Formula, Space group, System, Method, Remark, Result
AlO3Sc, R3c, -, WC, doubtful: it includes the strain energy of another functional's geometry, energy of formation -3.32 eV/atom
Cd3Mg4O7, Imm2, +1% uniaxial strain along [010], PBEsol, -, mean electron mass 0.24 m_e
Mg2S2Sb, P63/mmc, -, r2SCAN+D3(BJ), doubtful, density of states within about 0.2 eV of the Fermi level 0.828 states/eV per atom
BrClK2, R-3m, [11-20] axis strained uniaxially by +3%, PBE, -, lowest optical phonon at the zone centre (negative if imaginary) 77.49 cm⁻¹
BC2N, P2221, at 2 GPa, PW91, -, calculated smallest direct gap 2.171 eV
Si8Ti3Zr, Amm2, -, MS2, doubtful: it includes the strain energy of another functional's geometry, energy of formation -0.45 eV/atom
BiHf2KO6, P4/mmm, -, r²SCAN, -, lattice constant a 4.085 Å; lattice constant c 8.183 Å; density 8.526 g/cm³; mean distance to the nearest neighbour 2.201 Å
B2NP, R3m, -, LDA, -, lowest optical phonon at the zone centre (negative if imaginary) 300.1 cm⁻¹
F4LiMgRb, P4/mmm, at 8 GPa, LDA, -, mean electron mass 0.56 m_e
CuO2Sn, P4mm, -, PBE, -, calculated band gap 0.00 eV
GaN2Sc, P4/mmm, -, MACE-MPA-0 (machine-learned potential), without LO-TO splitting, top optical phonon 462 cm-1
O4SiSn, P-3m1, -, PBE+U, -, mean electron mass 0.46 m_e